Computed values

DFT-LDA run on TaW3S2Se6 (#6), +0.75% axial strain in the [001] direction finished: density of states within about 0.4 eV of the Fermi level = 0.260 states/eV per atom, energy relative to the unstrained cell = 0.258 meV/atom, uniaxial stress, positive in tension = 0.564 GPa
r²SCAN run on SiC (C2) finished: lattice constant a = 10.44 Å, lattice constant b = 4.419 Å, lattice constant c = 5.758 Å, density = 3.113 g/cm³, mean distance to the nearest neighbour = 1.795 Å, β of the conventional cell = 105.0 °; vs expt.: SiC (α, P63mc): density 3.15 g/cm³ (single crystal, whisker)
GGA-PBE run on NbWO4 (Cmmm), +2.4% biaxial strain in the (001) plane finished: volume = 12 Å³/atom
r²SCAN run on GaBN2 (#25) finished: calculated smallest direct gap = 2.686 eV